AlGa$_{2}$Ni$_{4}$La in R$\bar{3}$m
functional: MS-PBEl
near-Fermi-level density of states (DOS, window half-width ≈ 0.2 eV): 0.600 states/eV per atom

AgNiBa$_{6}$ in P$\bar{3}$1c
functional: PBEsol
lowest Γ-point phonon frequency excluding acoustic modes (imaginary reported as negative): 26.00 cm⁻¹